First-principles data

Within DFT (PBEsol), the band of the rock of CH3 bonded to Si (the 3rd highest in wavenumber of 4 such; one mode per cell) at the reacting site after the step O-H* + SiMe3Cl → O-SiMe2Cl* + CH4 on hydroxylated α-cristobalite SiO2(101) (single silanols, 4.9 OH/nm²) (1.6 nm² cell) (remark: not checked against measurements; the product may have lower forms; rough, from few k-points) is found to have an IR intensity per cell summed over both in-plane directions of 53 km/mol.

Within r²SCAN on HSE06 geometries, Au on In's site in zinc-blende InP in F-43m (charge +1, spin 3/2, about Td symmetry, nucleus: P with 4 In at 2.56 Å, 10.54 Å from the atom with the most spin, mean of 12 alike) (remark: the ground state is unsure) is found to have a Voronoi atomic spin population ρ of 0.012 electrons.

Mg on B's site next to interstitial H in h-BN in P63/mmc (at the measured lattice, charge -1, spin 1/2, about Cs symmetry, nucleus: N with 1 H at 1.02 Å, 2 B at 1.44 Å and 1 Mg at 2.17 Å, 3.69 Å from the atom with the most spin) was studied in hybrid DFT (HSE06) (remark: this charge is never the stable one), where its ¹⁴N A-tensor eigenvalue of smallest magnitude equals 6.90 MHz, its ¹⁴N principal hyperfine coupling constant (middle by magnitude) equals 6.91 MHz, its principal ¹⁴N hyperfine coupling constant of largest magnitude equals 11.4 MHz and its core polarisation term of the ¹⁴N isotropic HFCC equals -1.21 MHz.

A struck Se lattice atom in tungsten diselenide (WSe2) (2H polytype, bonded to 3 W, 150-atom cell at 0 K, at r2SCAN+rVV10's lattice, kicked along [0.7 0.3 -1 0.48], 31° from pointing at a bonded neighbour, on a line that passes 0.9 Å from the Se atom 4.6 Å ahead) was studied in r²SCAN molecular dynamics (remark: not checked against measurements; from the kinematics of one head-on collision with a free atom), where its lowest Xe ion impact energy that can deliver the threshold recoil for any residual damage equals 68.8 eV and its E_min of electrons to transfer E_d (any surviving defect) equals 1110 keV.

An O interstitial adjacent to Sn on the In site (O_{i}–Sn_{In}) in bixbyite indium oxide in Ia-3 (charge 0, spin 1/2, on the In site with 6 O at a mean 2.19 Å, about C1 symmetry, nucleus: In with 6 O at 2.12 to 2.28 Å, 2.53 Å from the atom with the most spin) was studied in PBEsol on HSE06 geometries (remark: this charge is never the stable one; the isotropic part lacks core polarization), where its Fermi contact hyperfine parameter a of ¹¹⁵In equals -63.3 MHz and its ¹¹⁵In anisotropic HF coupling A_aniso (A∥ = A_iso + 2A_aniso) equals 3.66 MHz.

Within r²SCAN ΔSCF on HSE06 geometries, an In atom (bonded to 1 N at 2.07 Å and 4 O at 2.12 to 2.21 Å; bonded to the added N; 1.2 Å into the amorphous InGaZnO4 from the interface) at an O vacancy with 2 N in place of 2 O beside it (charge 0; 2.6 Å into the amorphous InGaZnO4 from the interface) in a stack of model 2 of the amorphous SiO2/amorphous InGaZnO4 heterostructure (remark: atoms' shifts narrowly missed their lab check; one small model of the interface; includes a wider rearrangement of the stack; atoms move off their sites) is found to have a ΔBE (In 3d, same atom, with defect minus without) of -0.34 eV.

Within one-shot HSE06 on r²SCAN+rVV10 orbitals and geometries, a free-standing (100) film of 6 cation layers cut from polar orthorhombic (Pca21) Hf0.5Zr0.5O2 (polar axis c, Hf and Zr in alternate planes, 1×2 cell, bare, doped with 1 N for O and 1 F for O per 51 Å² cell, dopants in the outermost cation layer at the face with the lower vacuum level before doping) (remark: not checked against measurements; the doped film is only metastable; the k-mesh can miss a band edge) is found to have an ionization energy of the face with the higher pre-doping vacuum level of 8.35 eV, a vacuum level minus VBM at the face whose vacuum level was lower before doping of 7.77 eV, an electron affinity at the face with the higher vacuum level before doping of 3.28 eV, an electron affinity at the face with the lower pre-doping vacuum level of 2.71 eV and a computed electronic band gap (counting any surface states) of 5.06 eV.

HfO2 (polar orthorhombic Pca2₁) doped with Y on 6.25% of the cation sublattice and charge-balanced by vacancies on 1.56% of O sites ((111) film at +2% biaxial strain, one quasi-random Hf30Y2O63 cell, uniform polarization reversal with the polar and spacer layers swapping roles) was studied in r²SCAN+rVV10, where its anion switching displacement relative to the cations (mean) equals 0.480 Å and its path-averaged dynamical charge of the anion equals -1.93 e.

Within rev-vdW-DF2, the sublimation 1/2 Al2(C12H26N2O2)2(Me)2(s) → AlC13H29N2O2(g) (C12H26N2O2 has SMILES CN(C)CCN(CC(C)(C)[O-])CC(C)(C)[O-]) (molecular crystal, space group P21/c, 2 formula units per primitive cell) (remark: this method missed its lab check on differences between like compounds; this functional's sublimation energies depend on the pseudopotentials) is found to have a static energy of sublimation ΔE_sub, phonons and molecular vibrations excluded of 156.5 kJ mol⁻¹ and a molar enthalpy of sublimation at T = 298 K, taken as the electronic sublimation energy minus 2RT of 151.6 kJ mol⁻¹.

An O atom (neighbours Ga at 1.81 Å (which has 4 O), Ga at 1.83 Å (4 O), In at 2.21 Å (5 O)) in amorphous ternary oxide containing indium and gallium in a mole ratio of 1 to 2 (defect-free, quenched sample 3, 1 eV broadening, energy scale calibrated to ZnO's measured peak) was studied in r²SCAN with half a core hole (remark: not checked against measurements; a learned potential made the glass), where its O K-edge absorption cross section at the 1st of 3 peaks equals 1.31 Mb, its X-ray absorption cross-section σ at the 2nd of 3 O K-edge peaks equals 0.86 Mb and its O K-edge absorption cross section at the 3rd of 3 peaks equals 0.51 Mb.

The etch step (*N)(*O)2Si(NH2) + HF(g) + H2O(g) → (*N)(*O)2SiF + H2O(g) + NH3(g) (HF replacing NH2, with H2O as the proton's relay) on amorphous Si2N2O with surface concentrations [NH2] = 1.7 nm⁻², [OH] = 3.4 nm⁻² and [NH] = 3.4 nm⁻² (at the Si that starts bonded to O at 1.63, O at 1.64, N at 1.71 and N at 1.72 Å, whose 1.71 Å bond breaks, 1.18 nm² cell) was studied in RPBE//r²SCAN+rVV10 (remark: r2SCAN+rVV10 missed its lab check on barriers; its edge-sharing tetrahedra may be unusually reactive; one patch of a glass that a learned potential made; one site of one small amorphous model; the surface is metastable, as it has a lower form), where its reaction barrier measured from the adsorbed initial state equals 0.89 eV and its effective barrier (largest energy rise from an earlier to a later state along the pathway, including desorption) equals 0.89 eV.

Within LAK on r²SCAN geometries, an In atom (neighbours O at 2.18, 2.19, 2.20, 2.25 and 2.28 Å; H at 2.06 Å; nearest metal Zn at 2.90 Å; 2.06 Å from the defect) at an O vacancy holding one H (charge 0; as H on metal; the missing O was bonded to 2 In and 2 Zn; nearest metals Zn at 1.9 Å, In at 2.0 Å, In at 2.0 Å, Zn at 2.3 Å and Zn at 3.1 Å) in a-InGaZnO (In:Ga:Zn = 5:1:6) (remark: not checked against measurements; a learned potential made the glass; it may ionize in a larger cell; the isotropic part lacks core polarization; this form is never the stable one in HSE06) is found to have an isotropic hyperfine parameter a for In-115 of 161 MHz, a ¹¹⁵In HFCC (smallest-magnitude principal component) of 150 MHz, an A_mid(¹¹⁵In) (hyperfine principal value of intermediate magnitude) of 151 MHz and a principal ¹¹⁵In hyperfine coupling constant of greatest magnitude of 181 MHz.